Simulation summary

Si(110) covered with hydrogen except at the reacting site, band of the scissor of SiH2 bonded to Cl and Si (one mode per cell) at the reacting site after the step SiH2Cl2(g) → SiH2Cl* + Cl* (at two bonded surface atoms (bare Si and bare Si)), computational cell 1.3 nm² in area; DFT-PBEsol (remark: not checked against measurements; the product may have lower forms; rough, from few k-points); infrared band strength per cell, summed over the two in-plane axes 230 km/mol
α-cristobalite SiO2(101) surface with 4.9 single silanol groups per nm², band of the bend of OH bonded to Si (the lower in wavenumber of 2 such; one mode per cell) at the reacting site before the step Mo(CO)6 → Mo(CO)5* + CO, computational cell 1.6 nm² in area; rev-vdW-DF2 (remark: not checked against measurements); IR intensity per cell with the field normal to the surface 76 km/mol